DFT results

[DFT (PBEsol)] alpha-quartz-type FePO4 (P3121), -0.5% biaxial strain in the (11-20) plane (remark: not the ground state): calculated VBM–CBM gap = 1.15 eV
[DFT (PBEsol)] Mn3Se2Te (P3m1), on the lattice of Cu3Se2Te: calculated VBM–CBM gap = 0.00 eV
[r2SCAN meta-GGA] scandium iron platinum phosphide (ScFe3Pt3P4) (Amm2), spins ferromagnetic: calculated VBM–CBM gap = 0.00 eV
[DFT (PBEsol)] potassium copper oxide (KCu3O2) (R-3m), at 2.5 GPa: calculated VBM–CBM gap = 1.27 eV